Calculated properties

Compound & System & Theory & Remark & Binding energy E$_{b}$ of the carbon 1s level with respect to the vacuum level of the surface without adsorbates (calibrated to one measured line) [eV] \\
\hline
amorphous InGaZnO$_{4}$ bearing 6.9 OH groups per square nanometer & C atom (in C8H19N2OW; bonded to N and 3 C; one of 2 alike) of the adsorbed product of the step O-W(NtBu)2(NMe2)* + H2O → O-W(NtBu)2(OH)* + HNMe2 (earlier: W(NtBu)2(NMe2)2 binds at O-H and loses NMe2 as HNMe2), adsorption density 0.86 nm⁻² & r²SCAN ΔSCF on r²SCAN+rVV10 geometries & its lab check passed, but had no case like this; one small patch, and a learned potential made the glass; the surface is metastable, as it has a lower form; the product may have lower forms & 290.73 \\